GaN(101̄0) slab whose top Ga atoms each carry one NH₂ and whose top N atoms each carry one H, recoil ejection of NH2 from the surface, individual trajectory after a 4.192 eV surface-normal kick toward the vacuum on NH₂ as a whole, linked to the slab by 1 N–Ga bond, its N located 0.73 Å below the uppermost atom, 0.99 nm² cell at 0 K | r2SCAN molecular dynamics | highest force resisting detachment of NH₂ from the surface: 2.96 eV/Å | upward displacement of the NH₂ at maximum restoring force: 0.53 Å | emission angle θ with respect to the surface normal as the NH₂ comes clear: 26 ° | in-plane translational energy of NH₂ on leaving the surface: 0.06 eV | rotational and vibrational kinetic energy of NH₂ on leaving the surface: 0.02 eV | instantaneous kinetic energy of the substrate atoms as the NH₂ breaks clear: 0.08 eV